{"formula": "AgPdSn intermetallic", "sg": "I4/mmm", "xc": "DFT-PBEsol", "D_calc [g/cm³]": 10.13, "mean nearest-neighbour distance [Å]": 2.716, "lattice constant a [Å]": 3.884, "lattice constant c [Å]": 14.47, "mean distance between the palladium site and the 9 closest atoms [Å]": 2.785}
{"formula": "Ga2SeTe", "sg": "R3m", "xc": "PBE+D3(BJ)", "remark": "doubtful", "D_calc [g/cm³]": 5.288}